Task: estimate the r²SCAN result for indium diffusion along the CSL heterointerface of Ir(111) and O-terminated low-quartz SiO2(0001) (13:4 heterointerface supercell, azimuthal angle 13.9°, misfit strain of -0.4% and -0.4% accommodated in SiO2) (remark: this method missed its lab check; an idealized interface).
Answer: energy of the substitutional In above the most stable state of In there 0.01 eV and energy of the pair of substitutional In and a vacancy on Ir sites above the most stable state of In there 0.11 eV